Simulation summary

## orthorhombic SnCd4Te5 (Imm2)
DFT-r2SCAN results
hole effective mass (harmonic mean over directions): 2.643 m_0

## rhombohedral BiZn3Sr3As2H3 (R3)
MGGAC results
hole effective mass (harmonic mean over directions): 0.272 m_0

## AlInGa4P2As4 (C222)
DFT-r2SCAN results
hole effective mass (harmonic mean over directions): 0.181 m_0
largest normal-mode wavenumber at the simulation cell's Brillouin-zone center: 380.6 cm^-1
enthalpy of mixing ΔH_mix from the I-4m2 end members InGa2PAs2 and AlGa2PAs2: 0.544 meV/atom

## rhombohedral GeAs2S4 (R-3m)
r2SCAN+rVV10 results
remark: doubtful
hole effective mass (harmonic mean over directions): 0.502 m_0